First-principles data

| formula | symmetry | functional | computed VBM–CBM gap [eV] |
|---|---|---|---|
| orthorhombic PbCd$_{3}$Se$_{3}$Te | Pmm2, #25 | rev-vdW-DF2 | 1.2 |